Computed values

Q: What does HSE06 on r²SCAN geometries give for crystalline Si₃Ge (P-4m2) with 3.8×10²⁰ cm⁻³ of Pb impurities at 3.12% Ge-site occupancy (ordered alloy, neutral dopants in a periodic supercell, undoped r2SCAN lattice parameters, without SOC) (remark: not checked against measurements)?
A: The doping-induced valence band edge shift (aligned at the host cores) is 0.034 eV, the spectral weight PKm(k) of the valence band edge state is 97 %, the Pb contribution to the valence band maximum is 2.8 %, the shift of the conduction band minimum on doping, referenced to the host atomic cores is -0.024 eV, the CBM spectral weight is 99 % and the CBM weight on Pb is 2.6 %.